Calculated properties

Ba4TeSe3 in Im-3m, No. 229
functional: RPA@r²SCAN
remark: doubtful: the cell and its end members may not have kept one structure
energy of mixing from BaTe and BaSe in the Pm-3m structure: 26.01 meV/atom

Ba4Te3Se in Im-3m, No. 229
functional: PET-OMAD-S (machine-learned potential)
remark: doubtful: the cell and its end members may not have kept one structure
energy of mixing from BaTe and BaSe in the Pm-3m structure: 22.45 meV/atom